DFT results

Crystal & Space group & System & Method & Remark & Result \\
\hline
MnC2O6 & R-3 & sheet, 1 layer & rVV10 & - & net magnetic moment 0.33 μB/atom \\
monoclinic Ga$_{3}$YLa$_{2}$N$_{6}$ & C2 & - & WC & doubtful: it includes the strain energy of another functional's geometry & energy of mixing from LaGaN2 and YGaN2 in the P3121 structure 2.868 meV/atom \\